Simulation summary

* interstitial B at the (101)[010] symmetric tilt grain boundary in θ-CuAl2, one solute atom per 0.92 nm²: RPBE (remark: not checked against measurements; a lower structure of the clean boundary exists) solute-induced change in the work of separation per solute atom in the Rice-Wang model, solute staying where cleavage leaves it (negative = embrittling) 0.10 eV
* I atom transfer from adsorbed SiHI2 to the Si-terminated (112) surface of tetragonal MoSi2, leaving SiHI*: harmonic transition-state theory on r2SCAN+rVV10//rev-vdW-DF2 (remark: the same calculation in rev-vdW-DF2 missed its lab check on barriers) log10 of the forward rate constant in s⁻¹ at 200 °C 11.4, log10 of the forward rate constant in s⁻¹ at 300 °C 11.5, log10 of the forward rate constant in s⁻¹ at 400 °C 11.7, log10 kb (s⁻¹ per site, unit coverages) at 300 °C 6.6
* the reaction Ru(Me-amd)2(CO)2(g) + 2 AlH3(N(CH3)3)(g) → Ru(s) + 2 AlH2(Me-amd)(g) + 2 N(CH3)3(g) + 2 CO(g) + H2(g), Me-amd: N,N'-dimethylacetamidinate: CCSD(T) with measured sublimation enthalpies ΔrH(298 K) -0.14 eV
* amorphous indium gallium zinc oxide with an atomic ratio of In:Ga:Zn = 1:1:4, Zn atom (bonded to 3 O and 1 H; to 4 O without the defect; 1.96 Å from the defect) at an O vacancy holding two H (charge 0; as two H on metals; the missing O was bonded to 1 Ga and 2 Zn; nearest metals Zn at 1.8 Å, Zn at 1.9 Å, Ga at 2.4 Å, Zn at 3.3 Å and Ga at 3.3 Å): LAK on r2SCAN geometries (remark: such values missed their lab check; a learned potential made the glass) ⁶⁷Zn quadrupolar coupling constant C_Q 41.0 MHz
* amorphous indium gallium zinc oxide with an atomic ratio of In:Ga:Zn = 1:3:2, O atom (bonded to 1 In and 2 Ga at 1.84 to 2.21 Å), sample 4, generated by quenching, no defect introduced: HSE06 on r2SCAN geometries (remark: such values missed their lab check; a learned potential made the glass) oxygen-17 quadrupolar coupling C_Q 5.57 MHz
* Ge (Fd-3m) with B on 1.85% of the Ge sites (8.1×10²⁰ cm⁻³), periodic array of neutral dopants, at the undoped r2SCAN lattice, no spin-orbit coupling, conduction band edge taken at L: DFT-r2SCAN (remark: the same calculation in HSE06 missed its lab check) increase in the optical gap ΔEg,opt (undoped host, equal hole density in jellium) 0.685 eV, conductivity effective mass of the undoped host with an equal hole concentration in jellium 0.294 m_0, unscreened plasma energy of the pristine host with as many holes and a uniform compensating background charge 1.95 eV
* W on Ga's site with added H near the interface of amorphous SiO2 on amorphous InGaZnO4, 6.1 Å into the amorphous InGaZnO4 from interface 1: HISS (remark: one site in one model; includes a wider rearrangement of the stack; an unsure charge correction; the passivant doesn't stay bonded at the defect; not checked against measurements) binding energy of H relative to a free H atom (positive if bound), charge state +3 before and after binding 2.86 eV, binding energy of H relative to a free H atom (positive if bound), Fermi level at the VBM of amorphous InGaZnO4 5.66 eV, hydrogen binding energy (positive when bound, relative to the free atom) for a midgap Fermi level in amorphous InGaZnO4 3.88 eV
* reaction between Al(CH3)3 and Ni(tmeda)Cl2 giving Al(CH3)3Cl and Ni(tmeda)Cl on the Al/Ni-terminated (110) facet of NiAl (all species adsorbed), tmeda: tetramethylethylenediamine: r2SCAN+rVV10//rev-vdW-DF2 (remark: the same calculation in rev-vdW-DF2 missed its lab check; close to its periodic image, so may depend on the cell's size; the path may rise further; only an estimate, as no saddle converged; further bonds break past the saddle) ΔE‡ from the separately adsorbed reactants 0.28 eV
* brookite TiO2 with 1 Al for Ti and 1 F for O in 16 formula units, stress-free, lowest-energy arrangement identified: r2SCAN+rVV10 (remark: this method missed its lab check; these methods wrongly put other TiO2 phases below rutile; the brookite cell's phonons weren't tested) total energy referenced to the rutile polymorph -10.4 meV per formula unit
* elementary step Al(CH3)2Cl2* → Al(CH3)2Cl* + Cl* at the Al/Co-terminated (110) surface of CoAl: harmonic transition-state theory on RPBE//rev-vdW-DF2 log10 kb (s⁻¹ per site, unit coverages) at 300 °C 11.0
* gaseous Ta(NEtMe)2, name: bis(ethylmethylamido)tantalum: ωB97M-V//ωB97X-D3(BJ) (remark: a ground state's spin is unsure) Ta 5d weight in the excess-electron MO of the relaxed anion 92 %, rms radius of the anion orbital holding the extra electron after geometry relaxation 1.6 Å
* defective SrHfO3 in the perovskite structure with 1 O vacancy and 1 Hf-site Sr per 8 f.u., stress-free P1 cell, most stable ordering found, pseudocubic frame with a ≤ b ≤ c: DFT-PBEsol (remark: the same calculation in PBEsol on the r2SCAN+rVV10 structure missed its lab check) aa component of the electronic dielectric tensor 4.32, ε∞ along b 4.30, cc component of the high-frequency dielectric tensor ε∞ 4.28
* acidic Ge–O hydrolysis (cluster: Ge(OH)3-OGe(OH)3, model for: GeO2, etchant: aq. H3O⁺), 3 added explicit waters, c(etchant) = 1 mol/L, along the associative path: ωB97M-V/SMD//B3LYP-D4 (remark: this method missed its lab check; probably too high, as the hydronium must stay beside the bond) electronic energy ΔE of the prereaction complex referenced to the free reactants -60.4 kJ mol⁻¹, Eel(TS1, Ge-O formation) − Eel(separated reactants) -39.4 kJ mol⁻¹, first-intermediate (adduct) electronic energy relative to the free reactants -43.2 kJ mol⁻¹, electronic energy of the second saddle point (H transfer) relative to the separated-reactant asymptote -31.2 kJ mol⁻¹, ΔE_elec of INT2 (adduct) vs. separated reactants -34.5 kJ mol⁻¹, E_elec(TS3, H transfer) − ΣE_elec(isolated reactants) -19.5 kJ mol⁻¹
* homogeneous gas-phase protolytic reaction between Al(CH3)2Cl and N2H4 producing Al(NH2NH)(CH3)2 and HCl: PW6B95-D3(BJ)//ωB97X-D3(BJ) ΔrH(298 K) 72.0 kJ mol⁻¹
* Cl on O's site in amorphous In-Ga oxide (In:Ga = 1:5), at an O site originally bonded to Ga at 1.87 Å, Ga at 1.89 Å, In at 2.13 Å: HISS (remark: a learned potential made the glass; not checked against measurements; one site in one model; includes a lasting rearrangement of the glass) transition level ε(+1/−1) measured down from the CBM -0.01 eV
* gaseous InH3, name: indium trihydride: r2SCAN-D4//ωB97X-D3(BJ) (remark: not checked against measurements) ionisation energy (vertical) 10.39 eV, adiabatic IP (cation fragments into a weakly bound complex) 9.50 eV, EA_vert 0.48 eV, AEA 0.67 eV, anion vertical detachment energy 1.24 eV
* wurtzite-type Al0.67Sc0.33N with lanthanum substituted on 16.7% of the cation sites, cell and ions relaxed to zero stress, single Al24Sc16La8N48 SQS cell: DFT-HSE06 (remark: not checked against measurements) unit-cell parameter a 3.422 Å, cell parameter c 5.154 Å
* InGaZnO4 (amorphous), O atom (bonded to 2 In and 2 Zn; 3.28 Å from the defect) at an O vacancy holding one H (charge +1; as H on metal; the missing O was bonded to 1 In and 3 Zn; nearest metals Zn at 1.9 Å, Zn at 2.0 Å, In at 2.0 Å, Zn at 2.8 Å and Zn at 3.3 Å): LAK on r2SCAN geometries (remark: such values missed their lab check; a learned potential made the glass; includes a lasting rearrangement of the glass) oxygen-17 quadrupolar coupling C_Q 2.26 MHz
* wurtzite zinc oxide (P63mc), vacancy–copper defect pair (V_Zn–Cu_Zn), charge -2, spin 1/2, about Cs symmetry, nucleus: Zn with 4 O at 1.88 to 2.01 Å, 3.16 Å from the atom with the most spin, mean of 2 alike: r2SCAN on HSE06 geometries (remark: the isotropic part lacks core polarization) isotropic hyperfine coupling constant of ⁶⁷Zn -5.32 MHz, Zn-67 anisotropic HFCC A_dip (A∥ = A_iso + 2A_dip) -0.67 MHz
* bare RuAl(110) surface, O atom (bonded to H and C, and to Ru of the surface) of intact adsorbed MeOH, coverage 1.00 × 10¹⁴ cm⁻²: PBEsol ΔSCF on r2SCAN+rVV10 geometries (remark: not checked against measurements) core-level O 1s binding-energy shift (relative to O bonded to H and C in gaseous MeOH, after adding the adsorbate-free surface's work function) -1.00 eV
* clean Cu(111), reaction Hf(NMe2)4 → C8H23HfN4* + H* (by C-H scission; Hf(NMe2)4 = tetrakis(dimethylamido)hafnium) at a full inhibitor layer of methanethiol (bound by MeSH → CH3S* + ½ H2; 6.1 per nm²), 1.48 nm² supercell: r2SCAN+rVV10 (remark: an unconfirmed saddle; the inhibitors move aside, over an unknown barrier) reacting C···H separation at the transition state 1.61 Å, reacting H···Cu separation at the transition state 1.90 Å, reacting C···Cu separation at the transition state 3.00 Å
* hydroxylated anatase TiO2(001), with 4.7 terminal OH per nm², C atom (bonded to 3 H and C) of intact adsorbed EtSH, coverage 0.78 per nm²: HSE06 ΔSCF on r2SCAN+rVV10 geometries (remark: its lab check passed, but had no case like this; the real surface's full reconstruction is left out) BE(C 1s) relative to E_vac of the surface prior to adsorption (single-line experimental calibration) 290.37 eV
* 4H-SiC (P63mc), I on C's site, 4H polytype, hexagonal (h) C site, charge +3, no free-carrier scattering, 1e20 defects/cm³: HSE06 (partly with r2SCAN force constants) + T-matrix and Boltzmann transport (remark: the same calculation in r2SCAN missed its lab check on dopants that give free carriers; the defect's scattering is probably a little low; from a small supercell, whose images affect the defect strongly) mean phonon scattering rate at 2 THz due solely to defect-induced IFC changes 0.14 ns⁻¹, mean phonon scattering rate at 3 THz due solely to defect-induced IFC changes 0.72 ns⁻¹, mean phonon scattering rate at 4 THz due solely to defect-induced IFC changes 2.5 ns⁻¹, mean phonon scattering rate at 6 THz due solely to defect-induced IFC changes 30 ns⁻¹, mean phonon scattering rate at 8 THz due solely to defect-induced IFC changes 190 ns⁻¹, mean phonon scattering rate at 12 THz due solely to defect-induced IFC changes 110 ns⁻¹
* sinoite (disilicon dinitride oxide), tin replacing silicon, charge -1, spin 1/2, about C1 symmetry, nucleus: Si with 1 O at 1.64 Å and 3 N at 1.66 to 1.72 Å, 3.09 Å from the atom with the most spin: PBEsol on HSE06 geometries (remark: this charge is never the stable one) integrated spin magnetization in the atom's Voronoi volume 0.007 electrons
* trigonal silica (P3121), α-quartz type, under purely uniaxial tensile stress along [2-1-13]: RPBE (remark: the indices depend on the axes' setting, which may be turned 180° about c from the usual one) Cauchy stress at 17.5% tensile strain 28.9 GPa, Cauchy stress at 20% tensile strain 33.1 GPa, Cauchy stress at 22.5% tensile strain 37.0 GPa, Cauchy stress at 25% tensile strain 40.4 GPa, Cauchy stress at 27.5% tensile strain 42.7 GPa
* reaction Hacac* → acac* + H* on Si-terminated CoSi2(111), Hacac: acetylacetone (enol), acac: acetylacetonate: harmonic transition-state theory on optB88-vdW//rev-vdW-DF2 (remark: the same calculation in rev-vdW-DF2 missed its lab check on barriers) log10 of the forward rate constant in s⁻¹ at 200 °C 11.1, log10 of the forward rate constant in s⁻¹ at 300 °C 11.8, log10 of the forward rate constant in s⁻¹ at 400 °C 12.2, log10 kb (s⁻¹ per site, unit coverages) at 300 °C 4.6, log10 of the reactive sticking coefficient at 300 °C -0.4
* amorphous Al2O3 film on amorphous SiO2, O atom (bonded to 1 Si at 1.71 Å and 2 Al at 1.84 to 2.07 Å; 4.3 Å from the defect's centre; 0.9 Å into the amorphous Al2O3 from the interface) at an O vacancy (charge +2; 0.5 Å into the amorphous SiO2 from the interface) in a stack: HSE06 ΔSCF (remark: atoms' shifts narrowly missed their lab check; one small model of the interface) O 1s core-level shift relative to the same atom in the defect-free structure 2.32 eV
* C-substituted Pca2₁ ZrO2, 6.25% of cation sites, fully relaxed, one Zr30C2O64 special quasirandom structure (SQS), single-domain, x_1 along the long axis and x_3 along P, with P referenced to fluorite: DFT-PBEsol (remark: not checked against measurements) elastic stiffness coefficient c11 (Voigt notation) 327 GPa, elastic stiffness coefficient c22 (Voigt notation) 340 GPa, elastic stiffness coefficient c33 (Voigt notation) 352 GPa, elastic stiffness coefficient c23 (Voigt notation) 121 GPa, elastic stiffness coefficient c13 (Voigt notation) 110 GPa, elastic stiffness coefficient c12 (Voigt notation) 125 GPa
* elementary step CH3C(CH3)O* → CH3CCH3* + O* at the N/Ti-terminated (100) surface of TiN: harmonic transition-state theory on rev-vdW-DF2 (remark: this method missed its lab check on barriers) log10 of the forward rate constant in s⁻¹ at 200 °C 5.2, log10 of the forward rate constant in s⁻¹ at 300 °C 6.7, log10 of the forward rate constant in s⁻¹ at 400 °C 7.7, log10 kb (s⁻¹ per site, unit coverages) at 300 °C 10.8, log10 of the reactive sticking coefficient at 300 °C -3.7
* the gas-phase dissociative electron attachment e⁻ + C2F5COF → CF3CF2CO⁻ + F, parent molecule: pentafluoropropionyl fluoride: B2GP-PLYP-D3(BJ)//ωB97X-D3(BJ) (remark: not checked against measurements) thermodynamic threshold (T = 0 K) 3.31 eV
* gaseous 1-C4H8⁺, doublet, cation of: 1-butene: ωB97X-D3(BJ) least positive CH2 fragment charge (Hirshfeld) 0.20 e, maximum Hirshfeld group charge q_max(CH2) 0.40 e, Hirshfeld group charge of CH 0.27 e, Hirshfeld group charge of CH3 0.13 e, Hirshfeld spin population per CH2 group (minimum value) 0.13, highest spin population of a single CH2 unit from Hirshfeld analysis 0.56
* gas-phase reaction GaCl2(NEt2) → GaCl(NEt2) + Cl: PBE0-D3(BJ) (remark: not checked against measurements) reaction enthalpy for bond cleavage at 298 K 416.6 kJ mol⁻¹, reaction entropy at 298 K and 1 bar 144 J/(mol K)